According to r²SCAN+rVV10, a surface N atom (bonded to H and 4 Ta; 0.3 Å above the adsorbate-free surface's top heavy atom) beside reacted HCOOH (split into CHO2 (on Ta) and H (on N)) on distorted, bare (100) slab of cubic TaN (coverage 0.65 per nm²) (remark: the thin slab distorts; the surface is metastable, as it has a lower form; other products may be lower) has a bond length d(N-H) of 1.03 Å, a shortest N-Ta bond distance of 2.25 Å and a longest N-Ta bond distance of 2.30 Å.